r2SCAN + T-matrix gives a silicon dopant on a nitrogen site in BN (boron nitride) in No. 216 (q = -1) (remark: not checked against measurements; the defect's scattering is probably a little low; a charged defect's resonance can depend on the cell's size) a first (lowest) phonon-scattering resonance frequency, from phase shifts, whether sharp or broad of 13 THz.
RPBE//rev-vdW-DF2 predicts that the reaction ZrCpCl2* → ZrCpCl* + Cl* on Al-terminated D023-ZrAl3(110) has a transition-state energy relative to the adsorbed reactant of 0.36 eV.
rev-vdW-DF2 predicts that MoO2Cl2 adsorbed on Si-terminated Mo3Si(110) precovered with 17.7 Si per nm² (1.35 nm² cell) (remark: the surface itself rearranges; the layer rearranges into a higher form than its reference, and a lower one may exist; an adsorbed state may be short-lived; the search may have missed a lower arrangement of the layer) has a shortest adsorbate-to-substrate Mo–Si bond distance of 2.46 angstrom, a shortest adsorbate-to-substrate Cl–Si bond distance of 2.19 angstrom, a shortest adsorbate-to-substrate O–Si bond distance of 1.65 angstrom, a maximum Mo–Cl bond distance in the adsorbate of 2.72 angstrom and a maximum Mo–O bond distance in the adsorbate of 1.96 angstrom.
optB88-vdW//rev-vdW-DF2 gives SiH/Ti5Si3(0001) with mixed Si/Ti termination (remark: the same calculation in rev-vdW-DF2 missed its lab check; the program warned about an electronic state) a formation energy relative to SiH4(g) and H2(g) of -0.80 eV.
a collision-limit estimate on PBE0-D3(BJ) gives the gas-phase reaction Ge(iPr-amd)2 → Ge(iPr-amd) + iPr-amd (iPr-amd: N,N'-diisopropylacetamidinato) (remark: not checked against measurements) a log10 of an upper bound on the high-pressure rate constant in s⁻¹ at 400 °C of 0.4.
optB88-vdW//rev-vdW-DF2 gives the loss of one Cl atom from adsorbed RuCl2(CO)3 to the Ru(0001) surface, leaving RuCl(CO)3* and Cl*, at a chlorine precoverage of 3.9 atoms per nm² (simulation cell of 1.02 nm² in the surface plane) (remark: the same calculation in rev-vdW-DF2 missed its lab check on clean surfaces' barriers) a ΔΔE_TS (covered − clean, each vs. gas phase) of 0.89 eV.
HSE06-D3(BJ)//r2SCAN+rVV10 with a ωB97M-V cluster correction gives the etch step (*Si)3Si(OH) + HBr(g) → (*Si)3SiBr + H2O(g) (HBr replacing OH) on OH-terminated Si(111) (one OH per top-layer Si) (periodic slab with a lateral area of 1.15 nm²) (remark: not checked against measurements; a proton is already shared or passed in the adsorbed state) an energy of adsorption before reaction (negative = favourable) of -0.54 eV.
r2SCAN ΔSCF on r2SCAN+rVV10 geometries predicts that a C atom (bonded to 2 C and F, and to Zr of the surface) of intact adsorbed hexafluorobutadiene on pristine (-111) facet of m-ZrO2 (coverage 0.75 × 10¹⁴ cm⁻²) (remark: not checked against measurements; at best metastable, as a reacted form is lower) has a C 1s ΔBE relative to C bonded to 2 C and F in the isolated gas-phase C4F6 molecule of -3.14 eV, an initial-state part of the C 1s shift (relative to C bonded to 2 C and F in gaseous C4F6) of -1.35 eV and a final-state (screening) part of the C 1s shift (relative to C bonded to 2 C and F in gaseous C4F6) of -1.79 eV.